## Cs3BAs2 (C2/c)
r²SCAN+rVV10 results
ratio of bulk modulus to shear modulus: 2.31
longitudinal wave speed c$_L$: 2.52 km s⁻¹
v$_t$: 1.32 km s⁻¹
average sound speed v$_{avg}$: 1.48 km s⁻¹
Debye temperature: 130 K
minimum phonon thermal conductivity: 0.25 W/m-K

## BiCdSb (C2, No. 5)
r²SCAN+rVV10 results
remark: metallic, and in good metals electrons carry most of the heat
ratio of bulk modulus to shear modulus: 2.84
longitudinal wave speed c$_L$: 2.54 km s⁻¹
v$_t$: 1.25 km s⁻¹
average sound speed v$_{avg}$: 1.40 km s⁻¹
Debye temperature: 133 K
minimum phonon thermal conductivity: 0.29 W/m-K

## PtPrSi (I4$_1$md, No. 109)
r2SCAN results
remark: metallic, and in good metals electrons carry most of the heat
ratio of bulk modulus to shear modulus: 2.85
longitudinal wave speed c$_L$: 4.37 km s⁻¹
v$_t$: 2.14 km s⁻¹
average sound speed v$_{avg}$: 2.40 km s⁻¹
Debye temperature: 257 K
minimum phonon thermal conductivity: 0.62 W/m-K

## Ba2Au2BiSb (P-6m2)
r²SCAN+rVV10 results
remark: metallic, and in good metals electrons carry most of the heat
ratio of bulk modulus to shear modulus: 1.74
longitudinal wave speed c$_L$: 3.16 km s⁻¹
v$_t$: 1.80 km s⁻¹
average sound speed v$_{avg}$: 2.00 km s⁻¹
Debye temperature: 189 K
minimum phonon thermal conductivity: 0.38 W/m-K

## CoCa$_2$F$_6$ (P2$_1$/c, No. 14)
r²SCAN+U results
ratio of bulk modulus to shear modulus: 1.67
longitudinal wave speed c$_L$: 4.57 km s⁻¹
v$_t$: 2.64 km s⁻¹
average sound speed v$_{avg}$: 2.93 km s⁻¹
Debye temperature: 364 K
minimum phonon thermal conductivity: 0.95 W/m-K

## Ti$_6$Ca$_2$O$_{11}$N$_2$ (Cm, No. 8)
r2SCAN results
ratio of bulk modulus to shear modulus: 2.33
longitudinal wave speed c$_L$: 7.54 km s⁻¹
v$_t$: 3.94 km s⁻¹
average sound speed v$_{avg}$: 4.41 km s⁻¹
Debye temperature: 571 K
minimum phonon thermal conductivity: 1.6 W/m-K

## Fe4CuAl5 (P4/mmm)
r2SCAN results
remark: metallic, and in good metals electrons carry most of the heat
ratio of bulk modulus to shear modulus: 1.34
longitudinal wave speed c$_L$: 6.56 km s⁻¹
v$_t$: 4.01 km s⁻¹
average sound speed v$_{avg}$: 4.43 km s⁻¹
Debye temperature: 570 K
minimum phonon thermal conductivity: 1.5 W/m-K

## InMg$_2$Sc (P4/mmm, No. 123)
r2SCAN results
remark: metallic, and in good metals electrons carry most of the heat
ratio of bulk modulus to shear modulus: 1.94
longitudinal wave speed c$_L$: 4.91 km s⁻¹
v$_t$: 2.71 km s⁻¹
average sound speed v$_{avg}$: 3.02 km s⁻¹
Debye temperature: 321 K
minimum phonon thermal conductivity: 0.73 W/m-K

## Pd$_4$Ge (P$\bar{1}$, No. 2)
r2SCAN results
remark: metallic, and in good metals electrons carry most of the heat
ratio of bulk modulus to shear modulus: 4.54
longitudinal wave speed c$_L$: 4.37 km s⁻¹
v$_t$: 1.81 km s⁻¹
average sound speed v$_{avg}$: 2.04 km s⁻¹
Debye temperature: 247 K
minimum phonon thermal conductivity: 0.73 W/m-K

## Hf4PdCu (Cmmm)
r2SCAN results
remark: metallic, and in good metals electrons carry most of the heat
ratio of bulk modulus to shear modulus: 2.37
longitudinal wave speed c$_L$: 4.05 km s⁻¹
v$_t$: 2.10 km s⁻¹
average sound speed v$_{avg}$: 2.35 km s⁻¹
Debye temperature: 263 K
minimum phonon thermal conductivity: 0.65 W/m-K

## GaCu$_2$PdSc$_4$ (R$\bar{3}$m, No. 166)
r2SCAN results
remark: metallic, and in good metals electrons carry most of the heat
ratio of bulk modulus to shear modulus: 2.29
longitudinal wave speed c$_L$: 5.26 km s⁻¹
v$_t$: 2.76 km s⁻¹
average sound speed v$_{avg}$: 3.09 km s⁻¹
Debye temperature: 353 K
minimum phonon thermal conductivity: 0.88 W/m-K

## Ir$_9$Ta$_2$Ti (P4/mmm, No. 123)
r2SCAN results
remark: metallic, and in good metals electrons carry most of the heat
ratio of bulk modulus to shear modulus: 1.58
longitudinal wave speed c$_L$: 5.56 km s⁻¹
v$_t$: 3.26 km s⁻¹
average sound speed v$_{avg}$: 3.61 km s⁻¹
Debye temperature: 440 K
minimum phonon thermal conductivity: 1.1 W/m-K